DFT results

crystal, case, functional, remark, ⁷⁵As nuclear quadrupole coupling constant [MHz], Voronoi spin population of the atom [electrons]
ZB gallium(III) arsenide, "defect pair of Se at the As position and a Ga-site vacancy (Se_As–V_Ga), charge 0, spin 1, about Cs symmetry, nucleus: As with 3 Ga at 2.44 to 2.46 Å, with the most spin, mean of 2 alike", r2SCAN on HSE06 geometries, the ground state is unsure, 56.3, 0.410